compound & space group & theory & magnetic moment per atom [Bohr magnetons per atom] \\
\hline
MgVCrCuZnSn & P4/mmm & r2SCAN & 0.0 \\